Calculated properties

r2SCAN on r2SCAN+rVV10 geometries run on hydroxylated (-111) surface of monoclinic HfO2 with 2.3 terminal and 2.3 bridging OH groups per nm², surface O atom (bonded to 3 Hf, and to Zr of the adsorbate; 1.5 Å below the adsorbate-free surface's top heavy atom) beside the adsorbed product of the step O-H* + ZrCl4 → O-ZrCl3* + HCl, coverage 0.76 × 10¹⁴ cm⁻² (remark: the product may have lower forms) finished: net Bader charge of the oxygen atom in the ground state = -1.33 e, q_Bader(O) with the core hole (hole charge included) = -0.82 e
r2SCAN run on rutile SnO2 [P42/mnm], Hf on Sn's site, charge 0 finished: mean Bader charge per atom for 6 O atoms lying 2.1 Å from the defect center = -1.30 e, mean Bader charge per atom for 2 Sn atoms lying 3.2 Å from the defect center = 2.58 e, mean Bader charge per atom for 4 O atoms lying 3.6 Å from the defect center = -1.29 e, mean Bader charge per atom for 3 Sn atoms lying 3.7 Å from the defect center = 2.58 e, mean Bader charge per atom for 2 O atoms lying 4.7 Å from the defect center = -1.29 e
r2SCAN run on α-quartz SiO2 [P3221], Al on Si's site next to a vacancy of O, charge +1 finished: Bader charge on a single O atom at 5.1 Å from the defect centre = -1.62 e, mean Bader charge per atom for 3 Si atoms lying 5.2 Å from the defect center = 3.22 e, Bader charge on a single O atom at 6.6 Å from the defect centre = -1.61 e
r2SCAN run on hexagonal palladium silicide (Pd2Si) [P-62m, #189], oxygen interstitial, a further low-energy defect structure, 2 Si adjacent to the O atom, which lies 1.75 Å from the closest ideal Si site finished: Bader charge on O = -1.58 e, V_Bader(O) = 10.8 Å^3
r2SCAN run on monoclinic ZrO2, nitrogen substitutional on oxygen adjacent to a hydrogen interstitial, charge 0, on the O site with 3 Zr at 2.05 to 2.16 Å, atom: O with 4 Zr at 2.13 to 2.28 Å and 1 N at 2.60 Å, 2.6 Å from the defect finished: net Bader charge on O in the ground state = -1.36 e, O Bader charge variation ΔQ with respect to the perfect lattice = 0.00 e
r2SCAN run on monoclinic HfO2(010) between W(110) electrodes, O atom (bonded to 1 W at 1.97 Å and 2 Hf at 2.02 to 2.07 Å; 2.0 Å into the monoclinic HfO2(010) from the electrode's outer plane) in a stack (remark: one small model of the interface) finished: ground-state net Bader charge on the oxygen atom = -1.28 e, occupancy gain of the atom carrying the core hole (states within about ±1 eV of EF) = -0.03
r2SCAN on r2SCAN+rVV10 geometries run on amorphous Al2O3 with 7.2 OH groups/nm², surface O atom (bonded to 3 Al; accepting an H bond from O; 2.9 Å below the adsorbate-free surface's top heavy atom) beside intact adsorbed SiCl2, coverage 0.90 × 10¹⁴ cm⁻² (remark: one small patch, and a learned potential made the glass; the surface is metastable, as it has a lower form; at best metastable, as a reacted form is lower; a bond of the surface opens) finished: net Bader charge of the oxygen atom in the ground state = -1.64 e, q_Bader(O) with the core hole (hole charge included) = -0.94 e
r2SCAN on r2SCAN+rVV10 geometries run on bare non-crystalline InGaZnO4, O atom (bonded to Mo, and to Ga of the surface) of intact adsorbed MoO2Cl2, coverage 0.86 × 10¹⁴ cm⁻² (remark: one small patch, and a learned potential made the glass; partly dissociated, with a bond stretched by over 18%; at best metastable, as a reacted form is lower; less sure, as electrons probably drifted into a level that the hole pulls down) finished: q_Bader(O) with the core hole (hole charge included) = -0.59 e, ΔN_Bader of the adsorbate (core-hole state minus ground state, overestimates charge transfer) = 0.35
r2SCAN on r2SCAN+rVV10 geometries run on hydroxylated anatase TiO2(001) surface (4.7 terminal OH/nm²), surface O atom (bonded to H and Ti, and to Ti of the adsorbate; 0.3 Å above the adsorbate-free surface's top heavy atom) beside the adsorbed product of the step O-H* + O-Ti(NMe2)3* → (O)2Ti(NMe2)2* + HNMe2 (earlier: Ti(NMe2)4 binds at O-H and loses NMe2 as HNMe2), coverage 0.78 × 10¹⁴ cm⁻² (remark: the real surface's full reconstruction is left out; the product may have lower forms) finished: net Bader charge of the oxygen atom in the ground state = -1.24 e, q_Bader(O) with the core hole (hole charge included) = -0.78 e
r2SCAN on r2SCAN+rVV10 geometries run on O-precovered Ru(0001) (0.25 ML, hcp sites, 2×2), surface O atom (bonded to 3 Ru, and to Pt of the adsorbate; 0.1 Å above the adsorbate-free surface's top heavy atom) beside intact adsorbed Pt(MeCp)Me3, coverage 0.99 × 10¹⁴ cm⁻² (remark: partly dissociated, with a bond stretched by over 18%) finished: net Bader charge of the oxygen atom in the ground state = -0.94 e, q_Bader(O) with the core hole (hole charge included) = -0.69 e
r2SCAN run on cubic hafnium nitride (HfN) [Fm-3m, #225], interstitial oxygen diffusion, at the energy maximum along the 3D migration pathway, 4 Hf and 2 N around O, host N pushed off regular sites finished: Bader charge on O = -1.29 e, V_Bader(O) = 8.6 Å^3
r2SCAN run on HfZrO4 [Pc], C on O's site next to N on O's site, polar orthorhombic phase, Hf and Zr in alternate (001) planes, charge +3, on the O site with 2 Hf at 2.04 to 2.13 Å and 1 Zr at 2.17 Å and the O site with 2 Hf at 2.13 to 2.25 Å and 2 Zr at 2.13 to 2.26 Å finished: Bader charge on a single O atom at 3.9 Å from the defect centre = -1.33 e, Bader charge on a single O atom at 4.0 Å from the defect centre = -1.32 e, Bader charge on a single O atom at 4.7 Å from the defect centre = -1.30 e
r2SCAN on r2SCAN+rVV10 geometries run on unpassivated silicon (100) in the p(2×2) tilted-dimer structure, O atom (bonded to C, and to Si of the surface; O-C 1.31 Å, O-surface Si 1.83 Å) of intact adsorbed Mo(CO)6, coverage 0.85 × 10¹⁴ cm⁻² (remark: at best metastable, as a reacted form is lower) finished: net Bader charge of the oxygen atom in the ground state = -1.31 e
r2SCAN on r2SCAN+rVV10 geometries run on clean C54-TiSi2(001) slab, O atom (bonded to C, and to Ti of the surface; one of 2 alike) of intact adsorbed W(CO)6, coverage 0.64 × 10¹⁴ cm⁻² (remark: the thin slab distorts; the surface is metastable, as it has a lower form; at best metastable, as a reacted form is lower) finished: net Bader charge of the oxygen atom in the ground state = -1.08 e, q_Bader(O) with the core hole (hole charge included) = -0.71 e, ΔN_Bader of the adsorbate (core-hole state minus ground state, overestimates charge transfer) = 0.76, initial-state O 1s CLS range over like atoms (max − min) = 0.14 eV
r2SCAN run on an extra O atom in amorphous Ru50Ta50, in one cell, at the most stable site, with nearby atoms Ta 2.07, Ta 2.11, Ta 2.12, Ta 2.27, Ta 2.29 Å away (remark: a learned potential made the glass) finished: O Bader charge = -1.38 e, approximate partial atomic volume of oxygen = 7.2 Å^3, max. host atom displacement (Ta moves most) = 0.41 angstrom
r2SCAN run on rhombohedral perovskite AlLaO3, magnesium substitutional on aluminum, charge state -1 finished: mean Bader charge per atom for 6 O atoms lying 2.0 Å from the defect center = -1.52 e, mean Bader charge per atom for 2 La atoms lying 3.2 Å from the defect center = 2.14 e, mean Bader charge per atom for 6 La atoms lying 3.3 Å from the defect center = 2.14 e, mean Bader charge per atom for 2 Al atoms lying 3.8 Å from the defect center = 2.51 e
r2SCAN on r2SCAN+rVV10 geometries run on bare InP(110) surface, O atom (bonded to C, and to In of the surface) of intact adsorbed acetic acid, coverage 0.68 × 10¹⁴ cm⁻² finished: net Bader charge of the oxygen atom in the ground state = -1.26 e
r2SCAN on r2SCAN+rVV10 geometries run on gaseous nitrous oxide (N2O), O atom (bonded to N), free gas-phase molecule finished: net Bader charge of the oxygen atom in the ground state = -0.34 e, q_Bader(O) with the core hole (hole charge included) = -0.16 e
r2SCAN run on (010)-oriented monoclinic HfO2 between two (001)-oriented TiN electrodes with O added at an areal density of 7.5 nm⁻², O atom (bonded to 3 Hf at 2.04 to 2.11 Å; 2.5 Å from the defect's centre; 4.0 Å into the monoclinic HfO2(010) from the electrode's outer plane) at F on O's site (1.6 Å into the monoclinic HfO2(010) from the electrode's outer plane) in a stack (remark: one small model of the interface) finished: ground-state net Bader charge on the oxygen atom = -1.33 e, occupancy gain of the atom carrying the core hole (states within about ±1 eV of EF) = 0.00
r2SCAN run on wurtzite ZnO [P6_3mc, #186], yttrium substitutional on zinc, charge +1, atom: O with 4 Zn at 2.00 to 2.06 Å and 1 Y at 2.97 Å, 3.0 Å from the defect finished: net Bader charge on O in the ground state = -1.30 e, O Bader charge variation ΔQ with respect to the perfect lattice = -0.03 e
r2SCAN run on hafnon (HfSiO4), fluorine substitutional on oxygen adjacent to an oxygen-site vacancy, charge state +1 finished: mean Bader charge per atom for 2 O atoms lying 3.7 Å from the defect center = -1.48 e, Bader charge on a single O atom at 5.0 Å from the defect centre = -1.46 e